Relaxed structures from a DFT study of interstitial H near the interface of Al2O3 on In0.5Ga0.5As(110)

They can include metastable forms and reference structures, such as a clean host or a free molecule. Learned potentials proposed many of the starting structures, and made any amorphous part.

A periodic cell (Al60As54Ga30H5In24O90, charge -1), relaxed in r2SCAN:
263
Lattice="11.849 0 0 0 12.4576 0 0.4713 -0.3127 30.4117" pbc="T T T"
As 1.653 4.095 0.158
As 1.666 8.198 0.184
As 7.417 8.216 0.184
As 1.672 12.413 0.31
As 7.89 4.082 0.472
Ga 3.108 6.136 0.466
Ga 9.144 1.831 0.625
Ga 8.981 6.41 0.612
Ga 8.999 9.987 0.715
Ga 2.765 10.269 0.806
As 7.785 12.23 0.813
Ga 2.801 2.09 0.862
H 8.583 12.242 2.1
In 0.277 4.092 2.378
In 0.318 8.177 2.433
In 6.17 4.127 2.505
In 6.119 8.177 2.458
In 0.222 12.316 2.498
As 10.54 1.987 2.63
As 4.501 2.086 2.629
As 4.488 6.132 2.552
As 10.482 6.158 2.557
As 4.452 10.221 2.595
As 10.495 10.203 2.647
In 5.887 12.366 2.687
Ga 9.05 1.987 4.637
As 1.744 4.088 4.596
As 7.713 4.077 4.63
Ga 3.176 6.125 4.636
Ga 9.084 6.159 4.624
As 1.789 8.188 4.615
As 7.679 8.212 4.589
As 1.781 12.368 4.629
Ga 3.114 2.026 4.696
Ga 3.12 10.277 4.678
Ga 9.042 10.284 4.652
As 7.648 12.371 4.666
As 10.407 1.994 6.718
In 0.156 4.075 6.676
In 6.109 4.073 6.714
As 4.501 6.138 6.72
As 10.409 6.15 6.719
In 0.158 8.222 6.664
In 6.1 8.212 6.684
As 4.508 10.297 6.717
As 10.413 10.309 6.707
In 0.167 12.386 6.691
In 6.088 -0.068 6.769
As 4.488 2.009 6.762
As 1.75 -0.066 8.783
As 7.687 -0.063 8.836
Ga 3.104 2.021 8.825
Ga 9.055 2.009 8.805
As 1.731 4.086 8.782
As 7.688 4.078 8.812
Ga 3.106 6.158 8.761
Ga 9.053 6.158 8.801
As 1.741 8.237 8.756
As 7.694 8.233 8.772
Ga 3.114 10.31 8.753
Ga 9.051 10.318 8.771
As 4.483 6.156 10.811
In 6.082 8.227 10.84
In 12.002 8.249 10.849
As 4.505 10.316 10.783
As 10.392 10.325 10.837
In 12.002 -0.054 10.865
In 6.063 -0.039 10.902
As 4.459 2.022 10.911
As 10.394 2.021 10.896
In 6.081 4.083 10.892
In 12.008 4.082 10.886
As 10.407 6.162 10.887
Ga 3.175 10.323 12.844
Ga 8.941 10.357 12.842
As 1.777 -0.085 12.929
Ga 3.133 6.17 12.867
As 7.638 8.234 12.944
As 1.778 8.255 12.902
As 7.613 -0.009 13.004
Ga 3.131 2.008 13.022
Ga 9.006 2.033 12.972
As 1.779 4.093 12.956
As 7.632 4.114 13.013
Ga 9.023 6.177 12.956
As 4.593 10.408 14.846
In 11.872 -0.103 14.873
In 11.964 8.34 14.939
As 10.278 10.3 14.857
As 10.463 2.051 14.988
In 12.047 4.109 15.04
As 4.398 6.176 14.976
As 10.441 6.188 15.003
In 6.015 8.23 15.024
In 6.024 4.097 15.127
As 4.462 2.017 15.163
In 6.241 0.012 15.289
Ga 2.631 6.488 16.684
Ga 3.062 10.371 16.727
As 1.632 -0.048 16.924
Ga 8.899 10.282 16.905
Ga 2.809 2.079 17.038
As 7.922 3.841 16.99
Ga 8.995 6.046 16.999
As 1.422 8.542 17.134
As 7.549 8.086 17.164
Ga 9.623 1.751 17.33
As 1.5 4.306 17.311
As 7.796 -0.011 17.422
H 4.048 10.525 17.955
H 7.133 4.02 18.273
O 3.577 6.657 18.338
O 10.287 10.018 18.283
O 10.851 2.857 18.428
O 9.93 5.581 18.837
O 3.382 1.481 18.934
O 10.468 0.534 18.98
Al 11.31 4.489 19.088
O 4.942 4.092 19.154
Al 10.932 11.376 19.205
Al 2.084 0.167 19.298
Al 3.751 5.304 19.423
Al 3.815 7.862 19.596
Al 6.983 8.463 19.622
O 5.117 9.041 19.566
Al 9.682 9.14 19.721
O 7.984 9.9 19.68
O 0.741 11.213 19.723
Al 11.17 1.86 19.949
O 8.702 7.696 19.856
Al 3.994 2.714 20.035
O 6.21 11.61 20.076
O 2.715 4.104 20.228
Al 8.937 6.063 20.226
O 3.152 11.29 20.223
O 1.103 1.38 20.297
O 2.236 8.376 20.336
Al 4.812 10.634 20.309
O 5.898 2.312 20.401
Al 6.203 4.026 20.41
O 0.635 5.723 20.375
O 7.294 5.406 20.539
Al 1.832 10.123 20.517
O 4.457 6.522 20.561
O 11.232 8.583 20.65
O 10.861 3.636 20.709
Al 6.258 0.703 20.809
O 10.015 10.78 20.751
Al 8.033 11.22 20.767
Al 0.714 7.416 20.891
O 8.008 0.549 21.074
O 6.633 7.959 21.4
Al 1.576 4.635 21.476
O 10.671 1.181 21.639
Al 5.884 6.325 21.638
Al 1.837 1.838 21.831
O 3.521 2.244 21.752
O 9.755 5.992 21.831
O 5.374 4.496 21.919
Al 11.139 9.988 21.973
O 5.168 0.462 22.119
O 1.159 9.992 22.138
O 4.935 10.218 22.069
Al 9.016 1.417 22.177
Al 10.112 4.26 22.191
O 7.707 10.493 22.397
O 8.701 3.141 22.548
O 1.026 3.235 22.486
Al 6.387 9.276 22.557
O 2.547 5.447 22.694
O 0.489 7.095 22.686
Al 11.491 0.454 23.039
Al 10.544 7.191 23.018
O 1.434 0.618 23.065
Al 4.761 2 23.114
O 5.162 6.549 23.222
O 10.379 8.932 23.189
Al 4.685 11.62 23.244
Al 4.218 5.023 23.333
O 11.038 11.288 23.265
O 8.809 0.506 23.651
O 11.02 4.469 23.654
Al 1.965 9.691 23.695
O 2.834 8.172 23.791
Al 1.874 6.628 23.904
Al 7.897 11.449 23.925
O 6.39 1.985 23.963
Al 7.626 3.249 24.084
O 3.281 10.803 24.125
O 4.017 0.77 24.241
Al 12.071 3.063 24.246
O 4.268 3.46 24.179
O 6.014 8.743 24.175
O 6.193 11.69 24.18
O 11.034 1.57 24.301
Al 4.473 7.66 24.403
Al 2.295 0.921 24.646
O 7.122 4.778 24.588
O 10.008 6.722 24.606
Al 10.706 10.107 24.606
O 3.469 6.055 24.887
O 0.697 9.747 24.885
O 8.974 10.633 24.993
O 1.722 2.478 25.101
Al 9.419 1.191 25.227
H 8.349 8.453 25.235
Al 5.955 0.604 25.345
Al 11.049 5.389 25.265
O 8.775 2.845 25.373
O 0.812 6.369 25.361
O 11.717 3.829 25.838
Al 6.675 8.394 25.844
Al 3.313 11.094 25.907
O 2.066 -0.118 26.027
O 7.682 0.436 25.985
Al 4.415 3.306 25.953
Al 9.078 7.148 26.139
O 4.864 7.987 26.159
Al 6.902 5.134 26.26
O 4.918 11.546 26.326
O 7.331 6.804 26.424
O 10.769 10.128 26.401
O 5.19 1.822 26.486
O 5.219 4.815 26.566
Al 3.702 5.668 26.596
O 2.547 9.725 26.749
Al 8.954 10.009 26.749
Al 1.303 3.439 26.79
O 2.965 4.029 26.767
O 10.055 5.723 26.771
Al 0.661 9.866 26.753
O 10.062 1.324 26.867
O 7.093 9.805 26.87
Al 1.135 6.719 27.128
Al 8.944 2.942 27.173
O 2.867 6.965 27.443
O 9.374 8.335 27.446
O 7.618 4.129 27.533
Al 3.733 8.565 27.453
O 12.175 8.212 27.597
Al 7.935 0.235 27.738
Al 5.751 10.688 27.657
Al 1.758 0.294 27.813
O 0.921 1.922 27.752
O 0.718 5.15 27.822
O 0.515 11.401 27.915
O 9.092 11.373 27.976
Al 4.989 1.11 28.183
Al 11.078 1.823 28.208
O 3.393 0.515 28.274
O 10.333 3.449 28.301
Al 10.852 5.143 28.252
O 6.299 -0.214 28.351
O 8.073 1.856 28.352
O 4.708 9.564 28.45
Al 10.677 8.188 28.634
Al 10.744 11.409 28.752
Al 6.992 3.153 28.97
O 5.441 2.457 29.169
O 10.577 6.51 29.365
O 10.733 0.655 29.479
O 10.655 9.762 29.525
H 4.626 5.823 29.682

A periodic cell (Al60As54Ga30H5In24O90, charge -1), relaxed in r2SCAN:
263
Lattice="11.849 0 0 0 12.4576 0 0.4713 -0.3127 30.4117" pbc="T T T"
As 1.667 4.085 0.17
As 1.66 8.185 0.178
As 7.353 8.224 0.182
As 1.66 12.401 0.294
As 7.818 4.108 0.449
Ga 3.115 6.143 0.494
Ga 9.077 1.875 0.624
Ga 8.913 6.431 0.649
Ga 8.949 9.985 0.686
Ga 2.766 10.258 0.775
As 7.752 12.246 0.798
Ga 2.797 2.063 0.853
H 8.568 12.248 2.073
In 0.241 4.093 2.368
In 0.299 8.185 2.417
In 6.146 4.135 2.516
In 6.076 8.184 2.47
In 0.2 12.324 2.477
As 10.505 1.992 2.612
As 4.486 2.086 2.626
As 4.46 6.132 2.591
As 10.455 6.168 2.555
As 4.428 10.233 2.589
As 10.469 10.209 2.608
In 5.874 12.368 2.69
Ga 9.037 1.99 4.637
As 1.72 4.093 4.583
As 7.7 4.079 4.63
Ga 9.07 6.161 4.63
As 1.765 8.195 4.608
As 7.666 8.215 4.581
Ga 9.031 10.286 4.634
As 1.754 12.374 4.616
Ga 3.092 2.029 4.688
Ga 3.151 6.131 4.659
Ga 3.096 10.284 4.67
As 7.638 12.373 4.661
In 0.156 -0.069 6.688
As 10.396 1.996 6.715
In 0.145 4.076 6.674
In 6.097 4.076 6.715
As 4.49 6.142 6.729
As 10.401 6.153 6.719
In 0.146 8.228 6.665
In 6.089 8.218 6.681
As 4.493 10.301 6.704
As 10.402 10.312 6.692
In 6.077 -0.066 6.765
As 4.475 2.011 6.75
Ga 3.111 10.311 8.749
As 1.747 -0.066 8.774
As 7.681 -0.061 8.829
Ga 3.1 2.022 8.819
Ga 9.05 2.01 8.804
As 1.727 4.087 8.777
As 7.683 4.08 8.808
Ga 3.101 6.16 8.769
Ga 9.048 6.159 8.801
As 1.736 8.239 8.754
As 7.689 8.234 8.765
Ga 9.045 10.319 8.762
As 4.485 6.157 10.812
In 6.083 8.226 10.838
As 4.507 10.315 10.776
As 10.393 10.325 10.826
In 12.005 -0.055 10.86
In 6.067 -0.04 10.902
As 4.463 2.021 10.901
As 10.396 2.019 10.891
In 6.082 4.083 10.891
In 12.01 4.082 10.887
As 10.409 6.161 10.884
In 12.005 8.249 10.852
Ga 3.183 10.319 12.841
Ga 8.947 10.35 12.835
As 1.787 -0.088 12.919
Ga 3.142 6.167 12.871
As 7.645 8.229 12.938
As 1.786 8.252 12.901
As 7.622 -0.013 13
Ga 3.142 2.005 13.014
Ga 9.013 2.031 12.971
As 1.79 4.089 12.951
As 7.64 4.111 13.007
Ga 9.032 6.173 12.959
As 10.292 10.293 14.846
As 4.606 10.399 14.841
In 11.876 -0.108 14.858
In 11.983 8.337 14.947
As 10.476 2.05 14.984
In 12.067 4.101 15.043
As 4.414 6.166 14.977
As 10.466 6.18 14.998
In 6.03 8.221 15.024
In 6.041 4.086 15.124
As 4.475 2.006 15.154
In 6.255 0.003 15.288
Ga 2.647 6.458 16.69
Ga 3.075 10.362 16.724
As 1.628 -0.069 16.91
Ga 8.926 10.282 16.903
Ga 2.812 2.055 17.02
As 7.949 3.84 16.985
Ga 9.053 6.03 17.015
As 7.597 8.073 17.142
As 1.449 8.521 17.14
Ga 9.631 1.775 17.33
As 1.521 4.277 17.314
As 7.82 -0.008 17.416
H 4.071 10.54 17.942
H 7.151 4.001 18.26
O 3.596 6.618 18.34
O 10.329 10.013 18.267
O 10.863 2.848 18.459
O 10.006 5.572 18.839
O 3.388 1.454 18.897
O 10.438 0.517 19.017
Al 11.365 4.467 19.146
O 5.008 4.056 19.185
Al 10.957 11.371 19.197
Al 2.08 0.146 19.287
Al 3.809 5.27 19.424
O 5.145 9.015 19.533
Al 3.853 7.829 19.593
Al 7.041 8.448 19.579
Al 9.742 9.114 19.702
O 8.043 9.884 19.655
O 0.763 11.194 19.718
O 8.768 7.671 19.837
Al 11.13 1.846 19.981
Al 4.012 2.674 20.007
O 6.242 11.564 20.038
O 2.777 4.074 20.23
Al 9.006 6.038 20.228
O 3.163 11.263 20.206
O 1.065 1.363 20.268
O 2.278 8.349 20.344
Al 4.825 10.607 20.276
Al 6.277 3.997 20.44
O 0.681 5.655 20.409
O 5.904 2.285 20.471
O 7.36 5.394 20.46
O 4.522 6.486 20.54
Al 1.846 10.094 20.516
O 11.288 8.552 20.63
O 10.054 10.76 20.747
Al 8.076 11.202 20.748
Al 6.267 0.65 20.784
O 10.838 3.604 20.754
Al 0.766 7.367 20.894
O 8.004 0.527 21.108
O 6.699 7.959 21.342
Al 1.708 4.618 21.539
Al 5.944 6.335 21.595
O 10.608 1.192 21.693
O 3.494 2.108 21.663
Al 1.801 1.781 21.802
O 9.794 5.947 21.866
O 5.619 4.511 22.006
Al 11.155 9.963 21.966
O 4.929 10.162 22.042
O 5.162 0.357 22.066
O 1.159 9.973 22.142
Al 8.948 1.425 22.244
Al 10.148 4.215 22.271
O 7.719 10.49 22.37
O 1.094 3.2 22.523
Al 6.415 9.256 22.501
O 8.658 3.162 22.636
O 2.639 5.454 22.712
O 0.547 7.096 22.691
O 1.345 0.504 22.973
Al 4.742 1.912 22.993
Al 10.614 7.162 22.996
Al 11.393 0.426 23.081
O 10.365 8.888 23.136
O 5.296 6.656 23.183
Al 4.697 11.543 23.224
O 10.989 11.236 23.31
O 8.875 0.43 23.71
O 11.085 4.395 23.738
Al 4.823 4.978 23.661
Al 1.919 9.613 23.706
O 2.878 8.152 23.808
O 6.375 1.908 23.864
Al 2.008 6.573 23.876
Al 7.901 11.367 23.944
O 4.201 3.351 24.013
Al 7.437 3.295 24.113
O 6.05 8.849 24.146
O 3.179 10.826 24.123
O 4.017 0.686 24.162
O 6.196 11.659 24.178
Al 0.41 3.013 24.305
O 11.097 1.588 24.37
Al 4.519 7.68 24.391
Al 2.276 0.575 24.493
O 6.466 4.652 24.643
O 10.158 6.745 24.615
Al 10.655 10 24.595
O 3.75 6.009 24.933
O 0.645 9.647 24.898
O 2.003 2.236 24.992
O 8.805 10.258 24.956
Al 9.393 1.29 25.227
Al 5.919 0.609 25.29
Al 11.267 5.402 25.261
O 8.638 2.904 25.36
O 0.989 6.371 25.362
Al 3.658 2.779 25.571
H 8.576 5.291 25.774
O 12.075 3.867 25.863
Al 6.468 8.641 25.861
Al 3.278 11.001 25.946
O 1.997 -0.227 26.018
O 7.646 0.444 25.967
O 7.378 7.169 25.974
Al 9.143 6.865 26.115
O 4.733 8.317 26.093
O 4.972 1.794 26.347
Al 6.911 5.375 26.277
O 4.873 11.492 26.315
O 10.72 10.259 26.376
O 3.022 3.993 26.738
Al 3.832 5.628 26.683
O 10.521 5.909 26.843
O 2.46 9.723 26.836
Al 0.605 9.907 26.764
Al 8.928 10.038 26.791
O 10.009 1.45 26.858
O 7.069 9.889 26.943
O 5.43 5.565 27.124
Al 1.151 6.776 27.129
Al 8.868 3.051 27.175
Al 1.34 3.658 27.225
O 9.352 8.297 27.261
O 2.88 6.965 27.425
Al 3.678 8.579 27.518
O 7.59 4.244 27.565
O 12.139 8.254 27.59
Al 7.858 0.306 27.731
Al 5.678 10.749 27.719
Al 1.696 0.31 27.783
O 0.897 1.975 27.795
O 0.444 11.453 27.941
O 0.838 5.214 28.02
O 9.036 11.45 27.962
Al 4.897 1.205 28.093
O 3.323 0.56 28.228
Al 11.03 1.881 28.204
O 6.215 -0.122 28.326
O 7.99 1.942 28.317
O 10.344 3.541 28.274
Al 10.937 5.206 28.382
Al 10.601 8.189 28.546
O 4.656 9.602 28.517
Al 10.676 11.461 28.759
Al 6.883 3.267 28.916
O 5.352 2.528 29.097
O 10.525 6.575 29.415
O 10.54 9.767 29.439
O 10.668 0.714 29.467
H 4.668 5.816 29.772

A periodic cell (Al60As54Ga30H5In24O90, charge +1), relaxed in r2SCAN:
263
Lattice="11.849 0 0 0 12.4576 0 0.4713 -0.3127 30.4117" pbc="T T T"
As 1.701 4.083 0.166
As 1.674 8.197 0.196
As 7.396 8.253 0.185
As 1.695 12.394 0.281
As 7.877 4.07 0.534
Ga 9.132 1.833 0.646
Ga 8.918 6.432 0.662
Ga 8.982 10.013 0.713
Ga 2.826 10.275 0.818
As 7.748 12.244 0.781
Ga 2.853 2.035 0.868
Ga 2.807 6.145 0.936
H 8.54 12.247 2.074
In 0.231 4.08 2.408
In 0.273 8.191 2.485
In 6.133 8.232 2.479
In 0.265 12.316 2.501
As 10.542 1.958 2.63
In 6.177 4.075 2.567
As 4.545 6.137 2.633
As 10.458 6.16 2.561
As 4.446 10.233 2.634
As 10.492 10.236 2.624
As 4.492 2.07 2.66
In 5.9 12.364 2.722
As 1.725 4.087 4.599
As 1.773 8.19 4.637
As 7.676 8.211 4.605
Ga 3.093 2.018 4.731
Ga 9.053 1.983 4.674
As 7.711 4.071 4.674
Ga 3.147 6.125 4.71
Ga 9.072 6.155 4.658
Ga 3.107 10.279 4.725
Ga 9.045 10.281 4.666
As 1.768 12.364 4.652
As 7.655 12.367 4.684
As 10.396 1.988 6.746
In 0.137 4.071 6.702
As 10.395 6.145 6.738
In 0.141 8.216 6.703
In 6.092 8.211 6.713
As 4.499 10.292 6.742
As 10.4 10.301 6.718
In 0.148 12.378 6.72
As 4.474 2.002 6.774
In 6.097 4.062 6.763
As 4.495 6.133 6.756
In 6.079 12.384 6.794
As 1.734 -0.077 8.797
Ga 3.083 2.009 8.841
Ga 9.036 2 8.848
As 1.715 4.076 8.793
As 7.674 4.07 8.846
Ga 3.084 6.148 8.802
Ga 9.034 6.15 8.83
As 1.729 8.229 8.779
As 7.677 8.223 8.793
Ga 3.097 10.303 8.787
Ga 9.03 10.307 8.79
As 7.672 -0.072 8.857
As 4.463 6.142 10.841
As 4.487 10.305 10.809
As 10.372 10.312 10.846
In 6.043 -0.051 10.928
In 11.981 -0.067 10.882
As 4.442 2.008 10.91
As 10.373 2.007 10.934
In 6.059 4.069 10.927
In 11.985 4.069 10.903
As 10.392 6.15 10.902
In 6.055 8.213 10.864
In 11.984 8.238 10.875
Ga 8.909 10.337 12.848
As 1.756 -0.099 12.937
Ga 3.11 6.158 12.904
As 1.76 8.243 12.92
Ga 3.156 10.31 12.877
As 7.589 -0.028 13.028
Ga 3.11 1.992 13.015
Ga 8.975 2.019 13.021
As 1.763 4.077 12.96
As 7.608 4.1 13.041
Ga 8.994 6.159 12.968
As 7.613 8.214 12.959
In 11.832 -0.123 14.867
In 11.932 8.316 14.944
As 10.249 10.278 14.852
As 4.577 10.376 14.883
As 10.438 2.037 15.046
In 12.015 4.098 15.03
As 4.365 6.162 15.022
As 10.412 6.169 15.005
In 5.999 8.201 15.048
As 4.463 2.006 15.131
In 6.004 4.099 15.162
In 6.216 -0.01 15.315
Ga 2.594 6.471 16.738
Ga 3.014 10.298 16.736
As 1.627 -0.091 16.875
Ga 8.88 10.257 16.902
Ga 2.798 2.036 16.962
As 7.911 3.824 17.023
Ga 8.991 6.024 17.018
As 7.54 8.062 17.192
As 1.353 8.502 17.151
As 1.48 4.258 17.289
As 7.788 -0.033 17.446
Ga 9.612 1.728 17.401
H 3.956 10.416 18.007
H 7.134 4.028 18.315
O 10.288 9.977 18.262
O 3.502 6.669 18.411
O 10.717 2.904 18.645
O 3.402 1.451 18.808
O 10.593 0.504 18.887
O 9.958 5.551 18.882
O 4.848 4.123 19.08
Al 11.415 4.547 19.09
Al 10.986 11.328 19.14
Al 2.136 0.137 19.23
Al 3.665 5.313 19.499
O 5.151 9.043 19.642
Al 3.854 7.859 19.653
Al 7.002 8.431 19.657
Al 9.696 9.112 19.707
O 8.006 9.865 19.714
O 0.795 11.186 19.662
Al 11.293 1.783 19.916
Al 3.966 2.699 19.905
O 8.721 7.666 19.891
O 6.25 11.598 20.065
O 5.936 2.323 20.218
O 2.652 4.041 20.229
O 0.745 5.848 20.239
Al 8.954 6.031 20.249
O 1.177 1.335 20.26
Al 6.163 4.045 20.268
Al 4.848 10.649 20.35
O 3.199 11.329 20.263
O 2.293 8.433 20.383
O 7.294 5.385 20.53
Al 1.873 10.163 20.533
O 4.511 6.502 20.591
O 11.237 8.604 20.648
Al 6.351 0.742 20.669
O 10.043 10.813 20.718
Al 8.072 11.226 20.742
O 11.396 3.788 20.845
Al 0.759 7.471 20.858
O 8.093 0.567 20.993
Al 1.387 4.546 21.397
O 6.67 7.934 21.448
O 10.732 1.21 21.602
O 3.594 2.088 21.578
Al 5.977 6.254 21.672
Al 1.919 1.748 21.803
O 5.311 4.409 21.828
O 9.842 5.951 21.828
Al 11.12 10.001 21.951
O 5.438 0.543 22.115
Al 9.068 1.42 22.123
O 1.124 10.039 22.126
O 4.992 10.291 22.142
Al 10.321 4.26 22.205
O 7.726 10.545 22.402
O 8.895 3.155 22.473
O 1.235 3.122 22.609
O 2.425 5.462 22.585
Al 6.435 9.287 22.552
O 0.488 7.155 22.666
Al 4.847 2.111 22.907
O 1.429 0.472 22.962
Al 11.492 0.456 23.032
Al 10.561 7.197 22.984
Al 4.093 5.021 23.176
O 5.138 6.492 23.208
O 10.358 8.93 23.171
O 10.971 11.297 23.284
Al 4.819 11.743 23.255
O 8.895 0.544 23.65
O 7.467 5.18 23.64
O 11.208 4.437 23.688
Al 1.935 9.731 23.661
Al 1.855 6.663 23.84
O 2.848 8.235 23.754
O 6.489 2.248 23.861
Al 7.743 3.504 23.903
Al 7.962 11.464 23.931
O 4.184 3.465 23.99
O 4.103 0.834 24.073
O 3.158 10.989 24.098
O 6.083 8.718 24.166
O 11.147 1.619 24.309
Al 0.519 2.986 24.299
H 6.948 5.663 24.29
O 6.287 11.85 24.274
Al 4.445 7.617 24.361
Al 2.393 0.514 24.477
O 10.078 6.718 24.608
Al 10.692 10.078 24.588
O 3.377 6.055 24.789
O 0.682 9.74 24.881
O 2.06 2.176 25.032
O 8.848 10.362 24.962
Al 6.193 0.968 25.151
Al 9.476 1.426 25.169
Al 11.216 5.343 25.243
O 8.757 3.108 25.324
O 0.838 6.442 25.377
Al 3.708 2.788 25.545
O 12.078 3.843 25.841
O 7.801 0.647 25.921
Al 6.503 8.48 25.874
Al 3.249 10.923 25.945
O 2.052 -0.242 26.04
O 7.449 6.944 26.121
Al 9.214 6.967 26.133
O 4.801 8.021 26.113
O 5.052 1.788 26.296
O 5.383 5.064 26.292
O 4.853 11.133 26.307
Al 3.772 5.559 26.44
O 10.753 10.232 26.384
O 2.983 3.967 26.72
O 10.147 5.589 26.745
O 10.089 1.555 26.807
O 2.479 9.59 26.81
Al 0.636 9.89 26.756
Al 8.959 10.055 26.769
O 7.132 9.746 26.926
Al 1.207 6.781 27.122
Al 8.94 3.136 27.166
Al 1.318 3.645 27.21
Al 6.639 5.696 27.244
O 9.417 8.308 27.262
O 2.946 6.85 27.419
Al 3.744 8.491 27.508
O 12.154 8.224 27.599
Al 7.915 0.335 27.67
O 7.678 4.338 27.716
Al 5.728 10.635 27.7
Al 1.751 0.319 27.771
O 0.927 1.978 27.833
O 0.74 5.241 27.936
O 0.497 11.437 27.931
O 9.071 11.471 27.913
Al 4.969 1.182 28.035
O 6.271 -0.166 28.188
O 3.382 0.585 28.209
Al 11.055 1.878 28.215
O 8.071 1.961 28.274
Al 10.858 5.2 28.332
O 10.37 3.519 28.367
H 6.083 6.447 28.538
O 4.745 9.456 28.536
Al 10.641 8.22 28.585
Al 10.718 11.459 28.73
Al 7.005 3.182 29.018
O 5.445 2.493 29.062
O 10.504 6.582 29.346
O 10.57 9.791 29.444
O 10.69 0.69 29.451
